DFT results

an independent-particle absorption spectrum (r2SCAN, shifted to HSE06's gap) predicts that yttrium niobate in P2/c, No. 13 (gap: HSE06, wavelength: 589, thickness: 500) has a calculated absorption onset offset E_onset − E_g of 0.44 eV, a polarization-dependent absorption edge shift of 0.13 eV, an α(589 nm) of 0.00 per μm, a theoretical maximum solar cell efficiency for a film 500 nm thick of 0.0 %, an index of refraction at 589 nm of 2.15 and a double refraction for 589 nm light of 0.137.
DFT (r2SCAN) gives Mg2Mn3Ge3 in P63/mcm a V/N of 17.8 A^3/atom.
r2SCAN+rVV10 predicts that Cl3 In1 Ti1 in Pnma, No. 62 has a crystal density of 3.60 g/cc, an energy relative to competing phases of 80 meV per atom and a cohesive energy of the solid of 3.81 eV atom⁻¹.
DFT (r2SCAN) predicts that Ba1 Be4 O5 in Fmm2, No. 42 has a formation enthalpy of -2.88 eV atom⁻¹.
r2SCAN0 gives magnesium metaborate in C2, No. 5 a net spin moment of 0.00 μB/atom.
r2SCAN+rVV10 predicts that Mg1 Na2 S4 Si1 in Pc, No. 7 has a crystal density of 2.18 g/cc and a cohesive energy of the solid of 3.93 eV atom⁻¹.
r2SCAN+D4 predicts that α-zirconium nitride iodide (001) in Pmmn, No. 59 has a surface energy per unit area of 0.09 J/m^2.
DFT (r2SCAN) gives O5 Os1 Sr2 in C2/c, No. 15 a crystal density of 6.41 g/cc and a cohesive energy of the solid of 5.46 eV atom⁻¹.
r2SCAN with independent particles and G0W0's gap, where absorption reaches 1 per μm gives BPO4 in P-43n (gap: G0W0, wavelength: 157, thickness: 500) (remark: 1.20 eV above the gap) an E(α = 1 μm⁻¹) of 11.94 eV.
DFT (r2SCAN) predicts that Nd2 O2 Pb1 in I4/mmm, No. 139 (remark: 4f moments left out) has a net spin moment of 0.00 μB/atom.
r2SCAN+U predicts that Ni5 O8 in R-3m, No. 166 has a crystal density of 5.25 g/cc.
r2SCAN+rVV10 gives Cl6 Co1 Y1 in R3, No. 146 a V/N of 24.4 A^3/atom.
PBE0 gives magnesium hafnate in R3c, No. 161 a calculated energy gap of 7.65 eV.
DFT (r2SCAN) gives B1 Mn1 Re1 in Pnma, No. 62 a net spin moment of 0.77 μB/atom.
G₀W₀@r2SCAN gives As2 Cs1 In3 Te2 in I-4m2, No. 119 (start: r²SCAN) a lowest direct r2SCAN+G0W0 bandgap of 1.20 eV and an energy of the minimum direct gap above E_g in r²SCAN-based G₀W₀ of 0.00 eV.
DFT (r2SCAN) predicts that L12 VRh3 has a crystal density of 11.11 g/cc, an energy relative to competing phases of 9 meV per atom, a cohesive energy of the solid of 5.66 eV atom⁻¹ and a density of states at the Fermi level of 0.52 per eV per atom.
r2SCAN+rVV10 gives Ag2 Ni1 O2 in C2/m, No. 12 (remark: the magnetic order is undecided) a net spin moment of 0.00 μB/atom.
r2SCAN+rVV10 gives Au1 Rb1 Se3 U1 in Cmcm, No. 63 a crystal density of 7.48 g/cc, an energy relative to competing phases of -32 meV per atom and a cohesive energy of the solid of 4.36 eV atom⁻¹.
DFT (PBE) predicts that KMoO3 in Pm-3m has a crystal density of 4.94 g/cc, an energy relative to competing phases of 46 meV per atom, a cohesive energy of the solid of 5.34 eV atom⁻¹ and a density of states at the Fermi level of 0.23 per eV per atom.
a learned potential, on a structure that the potential relaxed and DFT didn't predicts that Y2Tl in I4/mcm has a V_MLIP (MLIP-relaxed geometry, not DFT-relaxed) of 29.49 A^3/atom, a formation energy from a machine-learning potential on its own relaxed structure without DFT relaxation of -0.347 eV atom⁻¹ and a machine-learned force field energy above the hull of competing phases (MLFF-optimised geometry, not optimised by DFT) of 100 meV per atom.
DFT (r2SCAN) gives Al3 B1 O6 in P-1, No. 2 a modulus of rigidity of 160 GPa and a Young's modulus of 386 GPa.
r2SCAN+rVV10 predicts that tetragonal RbCrF3 perovskite has a formation enthalpy of -2.92 eV atom⁻¹.
hybrid DFT (HSE06) predicts that La1 Mo1 O6 Sr1 Ti1 in Pc, No. 7 has a V/N of 12.4 A^3/atom.
DFT (PBE) gives Hf2 Mo3 V1 in R-3m, No. 166 a V/N of 17.6 A^3/atom.